[r²SCAN with HSE06 band edges] alpha-Al2O3, S replacing O (remark: a further charge may be stable): upper limit of the stable charge-state range = 4 e, lower limit of the stable charge states = 0.00 e
[r²SCAN with HSE06 band edges] o-HfO2 (space group Pca21, No. 29), interstitial Cr (remark: a lower state may be missing; a further charge may be stable; the carriers may be the host's own; a charge may not be stable): upper limit of the stable charge-state range = 5 e
[DD-RSH-CAM] ZnInGaO4 (space group R3m, No. 160), Ti replacing Ga (remark: a further charge may be stable; this method missed its lab check): upper limit of the stable charge-state range = 1 e, lower limit of the stable charge states = 0.00 e
[r²SCAN with HSE06 band edges] trigonal LiNbO3, Al replacing Li (remark: a further charge may be stable): upper limit of the stable charge-state range = 2 e, lower limit of the stable charge states = 0.00 e
[HSE06] ZrO2 (space group Pca21), vanadium (V, which isn't a vacancy) on Zr's site (remark: this method missed its lab check): upper limit of the stable charge-state range = 1 e, lower limit of the stable charge states = -2 e
[DD-RSH-CAM] In4AsP3 (space group P-43m), interstitial Cl, an ordered alloy (remark: a lower state may be missing; this method missed its lab check): upper limit of the stable charge-state range = 1 e, lower limit of the stable charge states = -1 e
[DD-RSH-CAM] InAl7N8 (space group Cm, No. 8), interstitial Fe, an ordered alloy (remark: a lower state may be missing; this method missed its lab check): upper limit of the stable charge-state range = 3 e, lower limit of the stable charge states = 0.00 e
[r²SCAN with HSE06 band edges] B-Ta2O5 (space group C2/c), interstitial Zn (remark: a lower state may be missing; a further charge may be stable): upper limit of the stable charge-state range = 2 e, lower limit of the stable charge states = 1 e
[DD-RSH-CAM] monoclinic As2Te3, Sb replacing Te, on the 4i site with 3 As neighbours at a mean 2.82 Å (remark: this method missed its lab check): upper limit of the stable charge-state range = 0.00 e, lower limit of the stable charge states = -1 e
[DD-RSH-CAM] zinc-blende BP, Cr replacing B (remark: this method missed its lab check): upper limit of the stable charge-state range = 1 e, lower limit of the stable charge states = -1 e
[HSE06] h-BN (space group P63/mmc, No. 194), interstitial Zn (remark: a lower state may be missing; this method missed its lab check): upper limit of the stable charge-state range = 2 e, lower limit of the stable charge states = -1 e
[HSE06] B3 AlAs, Sb replacing Al: upper limit of the stable charge-state range = 2 e, lower limit of the stable charge states = 0.00 e
[DD-RSH-CAM] monoclinic Ga2O3, Cl replacing O, on the 4i site with 3 Ga neighbours at a mean 1.91 Å (remark: a further charge may be stable; this method missed its lab check): upper limit of the stable charge-state range = 1 e, lower limit of the stable charge states = 0.00 e
[r²SCAN with HSE06 band edges] GeSi3 (space group P-4m2, No. 115), Na replacing Si, an ordered alloy, on the 2g site with 2 Si + 2 Ge neighbours at a mean 2.38 Å (remark: a further charge may be stable; this method missed its lab check): upper limit of the stable charge-state range = 1 e
[HSE06] adatom of H on free-standing monolayer WS2 (2H) under 2% biaxial compression: largest stable q (signed) = 1 e, lower limit of the stable charge-state range = -1 e
[DD-RSH-CAM] zinc-blende BAs, interstitial Na (remark: a lower state may be missing; this method missed its lab check): upper limit of the stable charge-state range = 1 e, lower limit of the stable charge states = 0.00 e
[DD-RSH-CAM] tetragonal SnO, Al replacing Sn (remark: this method missed its lab check): upper limit of the stable charge-state range = 1 e, lower limit of the stable charge states = 0.00 e
[HSE06] 2H-WSe2 (space group P63/mmc, No. 194), C replacing W (remark: a charge may not be stable): upper limit of the stable charge-state range = 1 e, lower limit of the stable charge states = -2 e
[HSE06] YAl3N4 (space group Cm, No. 8), W replacing Al, an ordered alloy, on the 2a site with 4 N neighbours at a mean 1.96 Å: upper limit of the stable charge-state range = 3 e, lower limit of the stable charge states = -1 e
[r²SCAN+rVV10 with HSE06 band edges] 3R-MoS2 (space group R3m), interstitial Fe (remark: a lower state may be missing; a charge may not be stable; a further charge may be stable): upper limit of the stable charge-state range = 2 e, lower limit of the stable charge states = -2 e
[DD-RSH-CAM] c-Si, substitutional Cu atom (remark: this method missed its lab check): upper limit of the stable charge-state range = 1 e
[r²SCAN with HSE06 band edges] hafnon (HfSiO4), B replacing Hf (remark: a further charge may be stable; this method missed its lab check): upper limit of the stable charge-state range = 3 e, lower limit of the stable charge states = -1 e
[r²SCAN with HSE06 band edges] 3C-SiC, Pd replacing C: upper limit of the stable charge-state range = 2 e, lower limit of the stable charge states = 0.00 e
[r²SCAN with HSE06 band edges] ferroelectric LiTaO3, F replacing O (remark: a further charge may be stable; this method missed its lab check): upper limit of the stable charge-state range = 1 e, lower limit of the stable charge states = 0.00 e
[r²SCAN with HSE06 band edges] C (space group Fd-3m), Nb on C's site: upper limit of the stable charge-state range = 1 e, lower limit of the stable charge states = -1 e
[DD-RSH-CAM] zinc-blende InAs, interstitial Zn (remark: a lower state may be missing; this method missed its lab check): upper limit of the stable charge-state range = 2 e, lower limit of the stable charge states = 0.00 e
[HSE06] AlSb (space group F-43m, No. 216), Sn replacing Al (remark: a lower state may be missing; a further charge may be stable; this method missed its lab check): upper limit of the stable charge-state range = 1 e, lower limit of the stable charge states = -1 e
[dielectric-dependent range-separated hybrid r²SCAN] Te-site P in free-standing 2H-MoTe2 single layer: largest stable q (signed) = 1 e, lower limit of the stable charge-state range = -1 e
[HSE06] HfZrO4 (space group P-1, No. 2), Gd replacing Zr, an ordered alloy (remark: not checked against measurements): upper limit of the stable charge-state range = 1 e, lower limit of the stable charge states = -1 e
[DD-RSH-CAM] InSb-I, Zr replacing In (remark: this method missed its lab check): upper limit of the stable charge-state range = 1 e, lower limit of the stable charge states = 0.00 e
[DD-RSH-CAM] tetragonal PbTiO3, Cu replacing Pb (remark: this method missed its lab check): upper limit of the stable charge-state range = 0.00 e, lower limit of the stable charge states = -1 e
[HSE06] CdI2-type HfS2, interstitial O (remark: a further charge may be stable; a lower state may be missing; this method missed its lab check): upper limit of the stable charge-state range = 0.00 e, lower limit of the stable charge states = -2 e